First-principles data

Compound & Symmetry & Case & Functional & Remark & Surface energy σ [J/m²] \\
\hline
Ba$_2$Hg(BO$_3$)$_2$(1 1 1) surface & C2/m & - & r²SCAN & - & 0.31 \\
Ag2MgGeTe4 & Pc & (032) surface & r2SCAN+rVV10 & - & 0.38 \\
NbMoSi4 & P4/mmm & (102) surface & r²SCAN & - & 2.20 \\
RhSnSbO$_6$(1 1 $\bar{2}$) surface & Pc & - & r²SCAN & may be polar & 1.53 \\
Fe$_3$Rh$_2$Ir$_3$(1 0 2) surface & P4/mmm & - & r²SCAN & - & 2.54 \\
Cs$_2$GeCl$_3$F(2 0 1) surface & Pnma & - & r²SCAN & - & 0.11 \\
CuSb2 & Fm-3m & (111) surface & r2SCAN+rVV10 & - & 0.58 \\
HgGaAlGeP$_4$(0 0 1) surface & P2$_1$ & - & r²SCAN & - & 0.67 \\